HSE gives a Li atom occupying an Al lattice site paired with an O atom occupying a N lattice site in AlN (charge 0, spin 1/2, about Cs symmetry, nucleus: Al with 4 N at 1.87 to 1.89 Å, 1.89 Å from the atom with the most spin) a ²⁷Al CQ of 3.78 MHz, a ηQ of 0.16, a Voronoi atomic spin population ρ of 0.000 electrons, a PAW-sphere s spin population of the atom of -0.003 electrons, a Np↑ − Np↓ in the atom's PAW sphere of -0.005 electrons and an integrated d spin density inside the atomic PAW sphere of 0.005 electrons. r2SCAN on HSE06 geometries gives C on Al's site next to Zn on Al's site in alpha-Al2O3 (R-3c) (charge +3, spin 3/2, about C3 symmetry, nucleus: Al with 6 O at 1.81 to 1.98 Å, 1.94 Å from the atom with the most spin, mean of 3 alike) (remark: a state with opposed spins is lower; the ground state is unsure) a ²⁷Al CQ of 7.25 MHz and a Voronoi atomic spin population ρ of -0.005 electrons.